crystal & case & method & remark & lowest segregation energy relative to the same kind of site in bulk RuAl (negative if bound) [eV] \\
\hline
substitutional Al on the Ru site at the Σ7(321)[$\bar{1}$11] symmetric tilt grain boundary in CsCl-type RuAl & 1.0 solute atoms/nm² & RPBE & not checked against measurements & -0.58 \\